formula & symmetry & functional & result \\
\hline
Ce$_{2}$MgCu$_{2}$ intermetallic & P4/mbm & DFT (r2SCAN) & formation energy -0.12 eV per atom \\
Hg$_{2}$BeTe$_{3}$ (mercury beryllium telluride) & Imm2 & DFT (r2SCAN) & density 7.18 g/cm³; energy above competing phases 31 meV/atom; cohesive energy 2.18 eV/atom \\